Simulation summary

[DFT-HSE06] FeSi-type RuSi [P213], Li_i (remark: a lower state may be missing; the carriers may be the host's own; a further charge may be stable; this method missed its lab check): q_max (stable charge states) = 1 e, lower end of the stable charge-state range = 0.00 e